PET-OMat-S (machine-learned potential) gives NaAgHgGeSSe3 (space group P1) (remark: doubtful: the cell and its end members may not have kept one structure) a ΔE_mix vs. Cm Ag2HgGeSSe3 and Cm Na2HgGeSSe3 of 3.851 meV per atom.